{"formula": "HfZrO4", "sg": "Pc", "case": "Al on Hf's site next to W on Hf's site, an ordered alloy, in its lowest form at each charge", "xc": "DD-r2SCAN", "remark": "not checked against measurements", "transition level above valence band (+1/0) [eV]": 3.64, "pressure coefficient of the transition level's height above the valence band (+1/0) [meV/GPa]": 6, "pressure coefficient of the transition level's depth below the conduction band (+1/0) [meV/GPa]": 8}
{"formula": "As_Se in free-standing monolayer 1T-HfSe2", "xc": "r2SCAN+rVV10 + spin-orbit coupling", "remark": "a shallow level, mostly set by the cell's size; depends on the cell's size; one charge is never the lowest in HSE06 (negative U); such values missed their lab check", "transition level above valence band (0/-1) [eV]": 0.21, "transition level below conduction band (0/-1) [eV]": 0.57, "transition level relative to the vacuum level (0/-1) [eV]": -5.50}
{"formula": "α-quartz O2Si", "case": "Mg(Si)–V(O) complex, net spin 0 μB at charge 0 and 1 μB at charge -1, in a metastable form at charge -1", "xc": "HSE", "transition level above valence band (0/-1) [eV]": 5.50, "transition level below conduction band (0/-1) [eV]": 2.33}
{"formula": "2H-MoS2", "sg": "P63/mmc", "case": "Ti on Mo's site, net spin 0 μB at charge 0 and 1 μB at charge -1", "xc": "HSE", "transition level above valence band (0/-1) [eV]": 0.13, "transition level below conduction band (0/-1) [eV]": 1.21}
{"formula": "an extra Mo atom in amorphous La2Si2O7", "case": "mean over cells' lowest sites", "xc": "HSE06 on r2SCAN geometries", "remark": "not checked against measurements; a learned potential made the glass", "transition level above valence band (+5/+4) [eV]": 2.59, "transition level above valence band (+4/+3) [eV]": 3.60, "transition level above valence band (+3/+2) [eV]": 4.03, "transition level above valence band (+2/0) [eV]": 4.37}
{"formula": "rhombohedral perovskite AlLaO3", "case": "point defect Si(i)", "xc": "G0W0 from r2SCAN + r2SCAN relaxation energies", "remark": "r2SCAN misplaces the host's 4f levels; a lower state may be missing; an unsure finite-size correction; a charge may not be stable; the host's gap may be too narrow; not converged with the cell's size; not checked against measurements", "transition level above valence band (+4/+3) [eV]": 3.65}
{"formula": "P on N's site beside a vacancy of N in free-standing monolayer h-BN", "xc": "r2SCAN+rVV10 + spin-orbit coupling", "remark": "such values missed their lab check", "transition level above valence band (+1/0) [eV]": 1.16, "transition level relative to the vacuum level (+1/0) [eV]": -4.88, "transition level above valence band (0/-1) [eV]": 3.48, "transition level relative to the vacuum level (0/-1) [eV]": -2.56}
{"formula": "rock-salt PbSe", "sg": "Fm-3m", "case": "point defect I(Se)", "xc": "r2SCAN+rVV10 with HSE06 band edges + a hydrogenic model with r2SCAN's band mass", "remark": "spin-orbit coupling matters here, and is left out; this method missed its lab check", "transition level above valence band (+1/0) [eV]": 0.72, "transition level below conduction band (+1/0) [eV]": 0.00}
{"formula": "InGaZnO4", "sg": "P2/m", "case": "Si on Ga's site next to a vacancy of In, with its cations ordered, on the In site with 6 O neighbours at a mean 2.19 Å, net spin 1 μB at charge +1 and 2 μB at charge 0, in a metastable form at charge +1 and 0", "xc": "HISS", "remark": "the same atoms are lower as another defect; may be a broken-symmetry spin state; one charge is never the lowest (negative U); this method missed its lab check", "transition level above valence band (+1/0) [eV]": 0.38, "transition level below conduction band (+1/0) [eV]": 3.66}
{"formula": "MgO", "case": "Sc(Mg)–V(Mg) complex, in its lowest form at each charge", "xc": "HSEsol", "remark": "not checked against measurements", "transition level above valence band (+1/0) [eV]": 0.34, "pressure coefficient of the transition level's height above the valence band (+1/0) [meV/GPa]": -2, "pressure coefficient of the transition level's depth below the conduction band (+1/0) [meV/GPa]": 66}
{"formula": "O2Zr", "sg": "Pca21", "case": "point defect K(Zr)", "xc": "r2SCAN with HSE06 band edges", "remark": "the host's gap may be too narrow; the carriers probably lie mostly on the host's atoms", "transition level above valence band (+3/+1) [eV]": 0.74, "transition level below conduction band (+3/+1) [eV]": 4.75, "transition level above valence band (+1/0) [eV]": 0.87, "transition level below conduction band (+1/0) [eV]": 4.63}
{"formula": "AlN", "case": "Be(Al)–Ti(Al) complex, in its lowest form at each charge", "xc": "r²SCAN", "remark": "not checked against measurements", "transition level above valence band (0/-1) [eV]": 3.72, "pressure coefficient of the transition level's height above the valence band (0/-1) [meV/GPa]": 13, "pressure coefficient of the transition level's depth below the conduction band (0/-1) [meV/GPa]": 29}
{"formula": "wurtzite GaN", "sg": "P63mc", "case": "Fe on Ga's site next to a vacancy of Ga, in its lowest form at each charge", "xc": "HSE", "remark": "the spin is unsure; not checked against measurements", "transition level above valence band (+1/0) [eV]": 0.72, "pressure coefficient of the transition level's height above the valence band (+1/0) [meV/GPa]": -21, "pressure coefficient of the transition level's depth below the conduction band (+1/0) [meV/GPa]": 59}
{"formula": "baddeleyite-type HfO2", "case": "Al(Hf)–V(O) complex, on the O site with 4 Hf neighbours at a mean 2.20 Å, net spin 0 μB at charge -1 and 1 μB at charge -2", "xc": "HISS", "remark": "the pair isn't bound at some charges; this method missed its lab check", "transition level above valence band (-1/-2) [eV]": 6.37, "transition level below conduction band (-1/-2) [eV]": 0.21}
{"formula": "ordered Mg0.25Zn0.75Se", "sg": "P-43m", "case": "vanadium incorporated on the Zn sublattice, an ordered alloy", "xc": "r2SCAN with HSE06 band edges", "remark": "less sure for a partly filled d or f shell; the host's gap may be too narrow; this method missed its lab check", "transition level above valence band (+1/0) [eV]": 1.61, "transition level below conduction band (+1/0) [eV]": 1.03}
{"formula": "ordered Mg0.75Cd0.25Te", "sg": "P-43m", "case": "point defect Ir(Cd), an ordered alloy", "xc": "DD-RSH-CAM", "remark": "spin-orbit coupling matters here, and is left out; less sure for a partly filled d or f shell", "transition level above valence band (+1/0) [eV]": 0.69, "transition level below conduction band (+1/0) [eV]": 2.67, "transition level above valence band (0/-1) [eV]": 2.38, "transition level below conduction band (0/-1) [eV]": 0.97}
{"formula": "sphalerite (SZn)", "case": "point defect V(S), net spin 0 μB at charge 0 and 1 μB at charge -1", "xc": "HISS", "remark": "this method missed its lab check", "transition level above valence band (0/-1) [eV]": 3.51, "transition level below conduction band (0/-1) [eV]": 0.41}
{"formula": "beta-Si3N4", "sg": "P63/m", "case": "Hf on Si's site next to Mg on Si's site, net spin 1 μB at charge +1 and 0 μB at charge 0, in a metastable form at charge 0", "xc": "HISS", "remark": "this method missed its lab check", "transition level above valence band (+1/0) [eV]": 0.66, "transition level below conduction band (+1/0) [eV]": 5.96}
{"formula": "monoclinic Ga2O3", "case": "S(O)–V(O) complex, on the O site with 3 Ga neighbours at a mean 1.91 Å and the O site with 4 Ga neighbours at a mean 2.01 Å, net spin 0 μB at charge +2 and 1 μB at charge +1, in a metastable form at charge +1", "xc": "HSE", "remark": "one charge is never the lowest (negative U)", "transition level above valence band (+2/+1) [eV]": 4.06, "transition level below conduction band (+2/+1) [eV]": 0.15}
{"formula": "cubic AsB", "sg": "F-43m", "case": "point defect Cr(B), net spin 2 μB at charge +1 and 3 μB at charge 0", "xc": "HSE", "remark": "may be a broken-symmetry spin state", "transition level above valence band (+1/0) [eV]": 0.30, "transition level below conduction band (+1/0) [eV]": 1.53}
{"formula": "an extra Ir atom in amorphous GeSe", "case": "mean over cells' lowest sites", "xc": "r²SCAN", "remark": "not checked against measurements; a learned potential made the glass", "transition level above valence band (+3/+1) [eV]": 0.11, "transition level above valence band (+1/-1) [eV]": 0.53}
{"formula": "ZrSiO4", "sg": "I41/amd", "case": "Cd on Zr's site", "xc": "HSE", "remark": "the host's gap may be too narrow", "transition level above valence band (0/-2) [eV]": 1.01, "transition level below conduction band (0/-2) [eV]": 5.45}
{"formula": "HfSiO4", "sg": "I41/amd", "case": "Be on Hf's site", "xc": "r2SCAN with HSE06 band edges + a polaron self-interaction correction", "remark": "the host's gap may be too narrow; the carriers probably lie mostly on the host's atoms", "transition level above valence band (-1/-2) [eV]": 1.99, "transition level below conduction band (-1/-2) [eV]": 5.25}
{"formula": "argutite (GeO2)", "case": "point defect La(Ge)", "xc": "DD-RSH-CAM", "remark": "a charge may not be stable; less sure for a partly filled d or f shell; the host's gap may be too wide; this method missed its lab check", "transition level above valence band (+1/0) [eV]": 1.38, "transition level below conduction band (+1/0) [eV]": 3.81, "transition level above valence band (0/-1) [eV]": 1.70, "transition level below conduction band (0/-1) [eV]": 3.49}
{"formula": "ordered ZnSe0.25S0.75", "sg": "P-43m", "case": "point defect Bi(S), an ordered alloy", "xc": "DD-RSH-CAM", "remark": "spin-orbit coupling matters here, and is left out; this method missed its lab check", "transition level above valence band (+2/+1) [eV]": 0.79, "transition level below conduction band (+2/+1) [eV]": 2.92, "transition level above valence band (+1/0) [eV]": 1.52, "transition level below conduction band (+1/0) [eV]": 2.19, "transition level above valence band (0/-1) [eV]": 2.04, "transition level below conduction band (0/-1) [eV]": 1.66}
{"formula": "diamond cubic Si", "sg": "Fd-3m", "case": "Al on Si's site next to Zn on Si's site, in its lowest form at each charge", "xc": "r²SCAN", "transition level above valence band (0/-1) [eV]": 0.08, "pressure coefficient of the transition level's height above the valence band (0/-1) [meV/GPa]": -3, "pressure coefficient of the transition level's depth below the conduction band (0/-1) [meV/GPa]": -14}
{"formula": "cubic CeO2", "case": "point defect Ni(i)", "xc": "G0W0 from r2SCAN + r2SCAN relaxation energies", "remark": "a lower state may be missing; a charge may not be stable; less sure for a partly filled d or f shell; r2SCAN misplaces the host's 4f levels; the host's gap may be too narrow; a doubtful quasiparticle; not converged with the cell's size; not checked against measurements", "transition level above valence band (+1/0) [eV]": 3.06}
{"formula": "Fe on Zr's site in free-standing monolayer 1T-ZrS2", "xc": "HSE", "remark": "such values missed their lab check", "transition level above valence band (-1/-2) [eV]": 1.80, "transition level below conduction band (-1/-2) [eV]": 0.26, "transition level relative to the vacuum level (-1/-2) [eV]": -5.31, "transition level above valence band (+1/-1) [eV]": 0.61, "transition level below conduction band (+1/-1) [eV]": 1.45, "transition level relative to the vacuum level (+1/-1) [eV]": -6.50}
{"formula": "ordered In0.5Al0.5P", "sg": "P-4m2", "case": "point defect Ce(Al)", "xc": "r2SCAN with HSE06 band edges", "remark": "less sure for a partly filled d or f shell; not checked against measurements", "transition level above valence band (+1/0) [eV]": 0.36, "transition level below conduction band (+1/0) [eV]": 1.91}
{"formula": "Al3N4Y", "sg": "Cm", "case": "point defect Nb(Al), an ordered alloy, on the 2a site with 4 N neighbours at a mean 1.95 Å", "xc": "DD-RSH-CAM", "remark": "less sure for a partly filled d or f shell", "transition level above valence band (+2/+1) [eV]": 2.85, "transition level below conduction band (+2/+1) [eV]": 1.41, "transition level above valence band (+1/0) [eV]": 3.30, "transition level below conduction band (+1/0) [eV]": 0.96}
{"formula": "excess Ru atom in non-crystalline Sc2O3", "case": "mean over cells' lowest sites", "xc": "r2SCAN+rVV10 on r2SCAN geometries", "remark": "not checked against measurements; a learned potential made the glass", "transition level above valence band (+4/+3) [eV]": 1.21, "transition level above valence band (+3/+2) [eV]": 1.97, "transition level above valence band (+2/+1) [eV]": 2.24, "transition level above valence band (+1/0) [eV]": 2.89, "transition level above valence band (0/-1) [eV]": 3.41}
{"formula": "cubic O3Sc2", "case": "Mg(Sc)–H(i) complex, in its lowest form at each charge", "xc": "HSE", "remark": "the pair may not be bound; its two charges lie on unlike sites or axes; not checked against measurements", "transition level above valence band (0/-2) [eV]": 4.17, "pressure coefficient of the transition level's height above the valence band (0/-2) [meV/GPa]": 10, "pressure coefficient of the transition level's depth below the conduction band (0/-2) [meV/GPa]": -2}